MnScCl6 (No. 5) by r²SCAN+U+rVV10 -> electron mass within layers 3.2 m_e, electron density of states mass 2.4 m_e, effective density of conduction states at 300 K 9.1e+19 per cm³, distance to the next conduction band of its spin 3.03 eV, distance to the conduction bottom of the other spin 2.58 eV, hole mass 2.3 m_e
Y2Pt2In (No. 65) by r²SCAN -> formation energy -1.2 eV per atom
CsCl-type DyMg by r²SCAN -> interband ε2 (3 eV) 9.4, interband ε2 (5 eV) 4.4
KAgGeF6 (No. 149) by r²SCAN+SOC -> valence spin splitting 0.00 meV, conduction spin splitting 0.00 meV
CaYMgAl (No. 216) by r²SCAN -> reflectance (450 nm) 53 %, reflectance (550 nm) 53 %, reflectance (633 nm) 57 %, reflectance (650 nm) 56 %
WCoPt6 (No. 12) by r²SCAN -> resistivity times mean free path along worst axis 15.9 ×10⁻¹⁶ Ω m², spin polarisation of current 10 %
Ba2B6O9(OH)4 (No. 4) by r²SCAN+SOC -> valence spin splitting 0.00 meV, conduction spin splitting 0.00 meV
Zr4IrAl (No. 97) by r²SCAN -> nearest neighbours (Ir–Al) 2.68 Å, nearest neighbours (Zr–Ir) 2.87 Å